[PET-MAD-S 1.6 (machine-learned potential)] orthorhombic Au2Cu (Cmcm, No. 63), +2% biaxial strain in the (001) plane, other dimensions held: strain-induced change in total energy = 10.25 meV atom⁻¹, average in-plane stress (tensile positive) = 4.990 GPa